ZrWSn2S8 (space group C2/m)
functional: DFT-r2SCAN
mean S–neighbor distance (3 nearest neighbors): 2.555 Å

Rb₃Cr₃Te₅S (space group Cm)
functional: DFT-HSE06
mean S–neighbor distance (3 nearest neighbors): 2.514 Å
mean Te–neighbor distance (3 nearest neighbors): 2.790 Å